With rev-vdW-DF2, we obtain for ZrSiTe (zirconium silicon telluride) [P4/nmm] a net magnetic moment μ of 0.00 μB/atom.

With DFT (PBEsol), we obtain for Mo2TcGe [P42/mmc] a net magnetic moment μ of 0.00 μB/atom.

With r2SCAN meta-GGA, we obtain for TlV3O8 [P21/m] a net magnetic moment μ of 0.00 μB/atom.

With r2SCAN meta-GGA, we obtain for V13O16 [Cm] (remark: the magnetic order is undecided) a net magnetic moment μ of 0.17 μB/atom.

Calculations on CaLa(O2)2F [P1] with r2SCAN meta-GGA yield a net magnetic moment μ of 0.00 μB/atom.

With r2SCAN meta-GGA, we obtain for CaB2O4 (calcium metaborate) [C2/c] a net magnetic moment μ of 0.00 μB/atom.

Calculations on Te3Se3 [R-3] with r2SCAN meta-GGA yield a net magnetic moment μ of 0.00 μB/atom.

Calculations on ZnSi2PN5 [P21] with r2SCAN meta-GGA yield a net magnetic moment μ of 0.00 μB/atom.

Calculations on Bi2OI4 [P-1] with r2SCAN+rVV10 yield a net magnetic moment μ of 0.00 μB/atom.

Calculations on NaTa2CN2 [P-3m1] with r2SCAN meta-GGA yield a net magnetic moment μ of 0.00 μB/atom.

Calculations on BeGa4S7 [C2] with r2SCAN meta-GGA yield a net magnetic moment μ of 0.00 μB/atom.

With r2SCAN+U, we obtain for K3Ni5O10 [Cm] a net magnetic moment μ of 0.00 μB/atom.